DFT results

SiH2I2 adsorbed on α-quartz SiO2(0001) with 9.7 geminal silanols per nm², coverage 0.70 per nm², intact by HSE06-D3//r2SCAN+rVV10 (remark: the same calculation in r2SCAN+rVV10 missed its lab check) -> adsorption energy (negative if bound) -0.55 eV